{"formula": "UAs", "sg": "P6₃/mmc", "xc": "PBEsol", "lowest optical phonon at the zone centre (negative if imaginary) [cm⁻¹]": 38.90}
{"formula": "SnMgCSe", "sg": "Aem2", "xc": "r2SCAN", "volume [Å³ per atom]": 20.9}
{"formula": "Zn₃MgSe₃Te", "sg": "Amm2", "xc": "HSEsol", "mean electron mass [electron masses]": 0.15}
{"formula": "Cs₃TeO₃F₃", "sg": "R3", "xc": "GAM", "mean electron mass [electron masses]": 0.68}